First-principles data

At the PBE+D4 level, MgCd2ZnO4 (space group Pm) (remark: doubtful: it includes the strain energy of another functional's geometry) shows an E$_f$ of -1.59 eV/atom.

At the DFT (PBEsol) level, YGaAl2N4 (space group P3m1) (remark: without LO-TO splitting) shows a highest Γ-point phonon frequency of 786 cm⁻¹.

At the PET-OMAD-S (machine-learned potential) level, monoclinic W$_5$Mo$_2$C$_7$ (space group Cm, #8) shows an incompressibility of 355 GPa.

At the DFT (PBE) level, PtPdSi (space group F-43m) (-3% uniaxial strain along [001]) shows a lowest zone-center optical phonon frequency (negative if imaginary) of 160.3 cm⁻¹.